Within r²SCAN+rVV10, RbAuBr3 in C2/m is found to have a shear modulus of elasticity of 6 GPa and a modulus of elasticity of 16 GPa.